First-principles data

Crystal; Symmetry; System; Method; Volume [A^3/atom]
Sr3Ca3SnS8; R-3m, No. 166; uniaxial [11-20] strain of -1.5%; DFT-PBEsol; 25
ScZn2; P6/mmm; -3% biaxial strain in the (0001) plane; DFT-PBEsol; 16